2×1-reconstructed, hydrogen-passivated silicon (001) surface under −3.0% epitaxial strain, neutral Bi atom on Si's site, 2.22 nm² cell
functional: r2SCAN+rVV10
remark: the dopant has lost some of that site's bonds
Hirshfeld charge of the Bi atom (in the top atomic layer): 0.16 e